Computed values

Within DFT-r2SCAN, Ru2ZrSi in Fm-3m, #225 is found to have an average net Bader charge per Ru atom of -0.85 e, an average net Bader charge per Zr atom of 1.61 e and an average net Bader charge per Si atom of 0.09 e.

C8H12N6O4 in P2_1/c, #14 was studied in r2SCAN+rVV10, where its formation energy equals -0.3 eV atom⁻¹.